Simulation summary

Q: What does DFT (r2SCAN) give for ZnPdMgSc (F-43m, no. 216) (remark: metallic, and in good metals electrons carry most of the heat)?
A: The ratio of bulk modulus to shear modulus is 2.33, the longitudinal sound velocity is 4.98 km s⁻¹, the shear wave velocity is 2.60 km s⁻¹, the average sound speed v_avg is 2.91 km s⁻¹, the Debye temperature (ΘD) is 336 K and the minimum lattice thermal conductivity is 0.85 W m⁻¹ K⁻¹.

Q: What does DFT (r2SCAN) give for Pd2Nb5Ta2 (P-1, no. 2) (remark: metallic, and in good metals electrons carry most of the heat)?
A: The ratio of bulk modulus to shear modulus is 3.50, the longitudinal sound velocity is 4.83 km s⁻¹, the shear wave velocity is 2.20 km s⁻¹, the average sound speed v_avg is 2.48 km s⁻¹, the Debye temperature (ΘD) is 286 K and the minimum lattice thermal conductivity is 0.77 W m⁻¹ K⁻¹.

Task: estimate the DFT (r2SCAN) result for Ti5As2S (Pbam, no. 55) (remark: metallic, and in good metals electrons carry most of the heat).
Answer: ratio of bulk modulus to shear modulus 2.09, longitudinal sound velocity 6.53 km s⁻¹, shear wave velocity 3.53 km s⁻¹, average sound speed v_avg 3.94 km s⁻¹, Debye temperature (ΘD) 469 K and minimum lattice thermal conductivity 1.2 W m⁻¹ K⁻¹

Q: What does DFT (r2SCAN) give for PdFeTi2Sb2 (I-42d, no. 122)?
A: The ratio of bulk modulus to shear modulus is 1.72, the longitudinal sound velocity is 4.98 km s⁻¹, the shear wave velocity is 2.85 km s⁻¹, the average sound speed v_avg is 3.17 km s⁻¹, the Debye temperature (ΘD) is 358 K and the minimum lattice thermal conductivity is 0.86 W m⁻¹ K⁻¹.

Q: What does DFT (r2SCAN) give for Hf8C4N (R-3m) (remark: metallic, and in good metals electrons carry most of the heat)?
A: The ratio of bulk modulus to shear modulus is 1.92, the longitudinal sound velocity is 4.73 km s⁻¹, the shear wave velocity is 2.63 km s⁻¹, the average sound speed v_avg is 2.92 km s⁻¹, the Debye temperature (ΘD) is 353 K and the minimum lattice thermal conductivity is 0.91 W m⁻¹ K⁻¹.

Q: What does DFT (r2SCAN) give for Ga4Mg3Ca (P4/mmm, no. 123) (remark: metallic, and in good metals electrons carry most of the heat)?
A: The ratio of bulk modulus to shear modulus is 2.55, the longitudinal sound velocity is 4.30 km s⁻¹, the shear wave velocity is 2.18 km s⁻¹, the average sound speed v_avg is 2.45 km s⁻¹, the Debye temperature (ΘD) is 269 K and the minimum lattice thermal conductivity is 0.66 W m⁻¹ K⁻¹.

Q: What does DFT (r2SCAN) give for Co2PrAs2 (I4/mmm, no. 139) (remark: metallic, and in good metals electrons carry most of the heat)?
A: The ratio of bulk modulus to shear modulus is 1.69, the longitudinal sound velocity is 4.91 km s⁻¹, the shear wave velocity is 2.82 km s⁻¹, the average sound speed v_avg is 3.13 km s⁻¹, the Debye temperature (ΘD) is 364 K and the minimum lattice thermal conductivity is 0.89 W m⁻¹ K⁻¹.

Q: What does DFT (r2SCAN) give for V2PtSrO8 (P-3m1, no. 164)?
A: The ratio of bulk modulus to shear modulus is 4.07, the longitudinal sound velocity is 4.82 km s⁻¹, the shear wave velocity is 2.07 km s⁻¹, the average sound speed v_avg is 2.34 km s⁻¹, the Debye temperature (ΘD) is 284 K and the minimum lattice thermal conductivity is 0.83 W m⁻¹ K⁻¹.